Calculated properties

r2SCAN gives Sc2FeCoGa4 (Pm) a ⟨q_Bader⟩(Sc) of 1.54 e, a ⟨q_Bader⟩(Fe) of -0.45 e, a ⟨q_Bader⟩(Co) of -0.69 e and a ⟨q_Bader⟩(Ga) of -0.48 e.
r2SCAN predicts that Sc6PtSe2 (P-62m) has a ⟨q_Bader⟩(Sc) of 1.19 e, a ⟨q_Bader⟩(Pt) of -3.49 e and a ⟨q_Bader⟩(Se) of -1.83 e.
r2SCAN predicts that Mg2NiAuN (P4/mmm) has a ⟨q_Bader⟩(Mg) of 1.67 e, a ⟨q_Bader⟩(Ni) of 0.23 e, a ⟨q_Bader⟩(Au) of -1.70 e and a ⟨q_Bader⟩(N) of -1.86 e.
r2SCAN gives AcAg2 (P6/mmm) a ⟨q_Bader⟩(Ac) of 1.64 e and a ⟨q_Bader⟩(Ag) of -0.82 e.
r2SCAN predicts that Ti4Rh15Sn (P4/mmm) has a ⟨q_Bader⟩(Ti) of 1.57 e, a ⟨q_Bader⟩(Rh) of -0.48 e and a ⟨q_Bader⟩(Sn) of 0.88 e.
r2SCAN gives NiCuAu4 (C2/m) a ⟨q_Bader⟩(Ni) of 0.33 e, a ⟨q_Bader⟩(Cu) of 0.34 e and a ⟨q_Bader⟩(Au) of -0.17 e.
r2SCAN gives ZrS2 (Fd-3m) a ⟨q_Bader⟩(Zr) of 2.20 e and a ⟨q_Bader⟩(S) of -1.10 e.
r2SCAN predicts that Cu3Ag2Zn4 (C2/m) has a ⟨q_Bader⟩(Cu) of -0.07 e, a ⟨q_Bader⟩(Ag) of -0.32 e and a ⟨q_Bader⟩(Zn) of 0.22 e.
r2SCAN gives Ba3MgRh2O9 (P6_3/mmc) a ⟨q_Bader⟩(Ba) of 1.61 e, a ⟨q_Bader⟩(Mg) of 1.77 e, a ⟨q_Bader⟩(Rh) of 1.74 e and a ⟨q_Bader⟩(O) of -1.12 e.
r2SCAN predicts that W3Mn8Al (P3m1) has a ⟨q_Bader⟩(W) of -0.09 e, a ⟨q_Bader⟩(Mn) of -0.12 e and a ⟨q_Bader⟩(Al) of 1.19 e.
r2SCAN+rVV10 predicts that TaSeS (R3m) has a ⟨q_Bader⟩(Ta) of 1.75 e, a ⟨q_Bader⟩(Se) of -0.78 e and a ⟨q_Bader⟩(S) of -0.97 e.
r2SCAN predicts that Rh3SnB (P4/mbm) has a ⟨q_Bader⟩(Rh) of -0.31 e, a ⟨q_Bader⟩(Sn) of 0.87 e and a ⟨q_Bader⟩(B) of 0.06 e.
r2SCAN predicts that Ti7Zn2In3 (Fmmm) has a ⟨q_Bader⟩(Ti) of 0.74 e, a ⟨q_Bader⟩(Zn) of -0.99 e and a ⟨q_Bader⟩(In) of -1.06 e.
r2SCAN predicts that La2Ni3AgSi4 (P-4m2) has a ⟨q_Bader⟩(La) of 1.52 e, a ⟨q_Bader⟩(Ni) of -0.61 e, a ⟨q_Bader⟩(Ag) of -0.53 e and a ⟨q_Bader⟩(Si) of -0.17 e.
r2SCAN predicts that YbMg2RuH8 (P-3m1) has a ⟨q_Bader⟩(Yb) of 1.56 e, a ⟨q_Bader⟩(Mg) of 1.67 e, a ⟨q_Bader⟩(Ru) of -0.36 e and a ⟨q_Bader⟩(H) of -0.57 e.
r2SCAN+rVV10 gives CoThI (P-3m1) a ⟨q_Bader⟩(Co) of -0.99 e, a ⟨q_Bader⟩(Th) of 1.64 e and a ⟨q_Bader⟩(I) of -0.64 e.